DFT results

Crystal & Space group & Functional & Compression modulus [GPa] \\
\hline
CdSb2S4 & C2/m, no. 12 & r²SCAN+rVV10 & 27 \\
Ba6CeO8 & Fm-3m, no. 225 & r²SCAN+rVV10 & 77 \\
Tc3Sb4 & C2/m & r2SCAN meta-GGA & 113 \\
Ba4SbCl5 & Pmn21 & r2SCAN meta-GGA & 28 \\